Calculated properties

| Compound | Method | Remark | Result |
|---|---|---|---|
| cyclo[C(CHCH3)CCHCHCH]* → cyclo[C(CCH3)CCHCHCH]* + H* on the Si-terminated (111) surface of NiSi2 | harmonic transition-state theory on optB88-vdW//rev-vdW-DF2 | the same calculation in rev-vdW-DF2 missed its lab check on barriers | log10 of the forward rate constant in s⁻¹ (200 °C) 1.8; log10 of the forward rate constant in s⁻¹ (300 °C) 3.8; log10 of the forward rate constant in s⁻¹ (400 °C) 5.3; log10 of the backward rate constant in s⁻¹ (300 °C, per site at unit coverages) 6.1 |
| the gas-phase ligand exchange Pt(CH3)2(CO)2 + SiH2Cl2 → Pt(CH3)Cl(CO)2 + SiH2ClCH3 | ωB97M-V//ωB97X-D3(BJ) | not checked against measurements; part of the path wasn't followed, so the barrier may be higher | activation enthalpy at 298 K (from separated reactants, singlet path) 160.7 kJ/mol |